Computed values

MgAl2SiN4 [Pmn21] by AFQMC on cohesion (against r²SCAN) -> change in cohesive energy on going from DFT to auxiliary-field QMC 0.03 eV atom⁻¹